[rev-vdW-DF2] Br_Co in FM Co(0001) (site depth 1.9 Å): Br height above the topmost atoms of the clean surface = -2.02 Å, Br offset from the lattice site = 0.08 Å, distance between Br and the closest Co atom = 2.48 Å, q_Bader(Br) = -0.40 e, change in the slab's magnetic moment = -1.4 μB, largest shift in a host atom's position = 0.20 Å
[rev-vdW-DF2] single Br_Si defect 3.2 Å beneath the Si-terminated Mo₃Si(110) surface: Br height above the topmost atoms of the clean surface = -3.24 Å, Br offset from the lattice site = 0.02 Å, distance between Br and the closest Mo atom = 2.65 Å, q_Bader(Br) = -0.64 e, largest shift in a host atom's position = 0.22 Å
[rev-vdW-DF2] substitutional bromine impurity on a host site 0.7 Å below the stepped (321) face of molybdenum, structural relaxation displaces bromine from the site: Br height above the topmost atoms of the clean surface = 1.15 Å, Br offset from the lattice site = 2.07 Å, distance between Br and the closest Mo atom = 2.65 Å, q_Bader(Br) = -0.55 e, largest shift in a host atom's position = 0.10 Å